Calculated properties

formula, symmetry, system, functional, remark, result
B8 Co19 P4 Pd1, "C2/m, no. 12", -, AM05, -, "near-Fermi-level density of states (DOS, window half-width ≈ 0.4 eV) 1.055 states/eV per atom; spin polarization around the Fermi energy -13.94 %; largest single-site spin moment (m_max) 0.543 μ_B"
Al1 Ti2 Zn1, "P4/mmm, no. 123", -, DFT-LDA, -, "near-Fermi-level density of states (DOS, window half-width ≈ 0.4 eV) 0.954 states/eV per atom"
Cl1 Eu1 F1, "P4/nmm, no. 129", -, GGA-PBEsol, -, largest single-site spin moment (m_max) 6.787 μ_B
Cu1 Pt3, "R-3m, no. 166", -, HSE06 hybrid DFT, -, calculated band gap 0.0 eV
Ca1 Ga1 Ir1 O6 Sr1, "Cm, no. 8", -, MACE-MPA-0 (machine-learned potential), -, average volume per atom 12 Å3/atom
Ga1 In1 Se1 Te1, -, "Cd_In center in a sheet, substituted fraction x = 1/9", r2SCAN meta-GGA, doubtful, E_vac − EF 5.3 eV
Ag2 Cu1, "Fmmm, no. 69", "(001) slab, 16.4 Å thick film", GGA-PBEsol, -, E_vac − EF 4.4 eV
B1 C2 La1 Y1, "I4mm, no. 107", "(100) slab, 7.5 Å thick film", r2SCAN+SOC, "doubtful: the cells may differ in a second way, such as a distortion that only some of them made, so their differences needn't come from the stated change", E_vac − EF 3.6 eV
monoclinic zinc molybdenum oxide, -, "Mg_Zn center, substituted fraction x = 1/8", MS-B86bl, doubtful: it includes the strain energy of another functional's geometry, energy of substitution -3.2 eV
Ag3 Sc1 Zn2, "P6_3/mmc, no. 194", "(10-10) slab, 7.7 Å thick film", HSE06 hybrid DFT, -, E_vac − EF 4.1 eV
La3 Ru2, "R-3c, no. 167", "H_i^0 center, periodic cell with 30 atoms", r2SCAN meta-GGA, "doubtful: the cells may differ in a second way, such as a distortion that only some of them made, so their differences needn't come from the stated change", "near-Fermi-level density of states (DOS, window half-width ≈ 0.4 eV) 0.547 states/eV per atom"
Ca2 Hf1 O4, "Pbam, no. 55", -, OFR2, -, calculated width of the largest electronic gap close to EF 3.902 eV; calculated energy separation between the highest filled and lowest empty states 3.902 eV